At the HSE06 level, the (110) facet of RuPtNi2 [P4/mmm, tetragonal] (t_film = 11.2 Å) shows a work function of 5.02 eV.
According to PBEsol, the (110) facet of TiWCr2N2 [P4mm, tetragonal] (t_film = 6.2 Å) has a density of states within about 0.2 eV of the Fermi level of 0.650 states/eV per atom.
At the mBEEF level, the (010) facet of ordered In0.5Al0.5S [Ima2, orthorhombic] (t_film = 13.5 Å) (remark: doubtful: it includes the strain energy of another functional's geometry) shows a surface energy of 0.39 J/m².
According to HSE06, neutral interstitial As (As_i) in ordered Sr0.5Ca0.5AgAs [P-3m1, trigonal] (24-atom cell, μi = μi(pure element)) (remark: doubtful: it includes the strain energy of another functional's geometry) has a defect formation energy of 2.07 eV.
At the PBEsol level, Zr2Ti2Zn2GaSi [C222, orthorhombic] shows a volume of 16.2 Å³ per atom.
At the HISS level, the (100) facet of CaMnIrGe2 [I-4m2, tetragonal] (t_film = 4.0 Å) shows a calculated band gap of 0.00 eV.
According to HSE06, the (100) surface of Ta5Au [Cmmm] (6.9 Å film) has a density of states within about 0.2 eV of the Fermi level of 0.685 states/eV per atom.
At the r2SCAN level, a neutral Si vacancy (8-fold site) in Hf5Si4 [P-31m] (54-atom cell, Si-rich) shows a defect formation energy of 0.75 eV.
At the HSE06 level, Zn substituting for Be in wurtzite BeO [P63mc] (1 in 36) shows a calculated widest gap near the Fermi level of 8.789 eV and a calculated gap between filled and empty levels of 8.789 eV. Measurements on undoped BeO (P63mc) find a band gap of 10.5 eV.
At the HSE06 level, ordered Zn1.5Cd0.5GaNO2 [P1, triclinic] shows a density of 5.996 g/cm³, a mean distance to the nearest neighbour of 1.941 Å, a lattice constant a of 5.320 Å, a lattice constant b of 5.660 Å, a lattice constant c of 5.702 Å and a mean distance from Zn to its 4 nearest neighbours of 2.021 Å.
According to HSE06, a (001) film of NbRh (about 11 Å thick, with V for the outermost Nb) has a net moment of 0.44 μB per atom.
At the OFR2 level, SrLaTi2O6 [Pmn21, orthorhombic] shows a density of states within about 0.4 eV of the Fermi level of 0.297 states/eV per atom.
According to PBEsol, a neutral C vacancy defect (Vac_C) (site 1 of 2) in Zr4GaC3 [P63/mmc, hexagonal] (48-atom cell, μi = μi(pure element)) has a defect formation energy of 1.72 eV.
According to PBEsol, Ca5Ir3S12 [P-62m, hexagonal] has a density of 4.950 g/cm³, a mean distance to the nearest neighbour of 2.467 Å, a lattice constant a of 11.02 Å, a lattice constant c of 3.709 Å and a mean distance from S to its nearest neighbour of 2.379 Å.
According to HSEsol, a two-dimensional (2D) nanosheet of ordered Hf0.5Zr0.5S1.5Se0.5 [C2/m, monoclinic] (1 layer thick) has a mean electron mass of 0.38 electron masses.
At the r2SCAN level, the (101) surface of NaTlO2 [I41/amd] (8.5 Å film) shows a mean distance to the nearest neighbour of 2.169 Å, a distance between the film's outermost nuclei of 7.398 Å and a shortest distance between two atoms of 2.060 Å.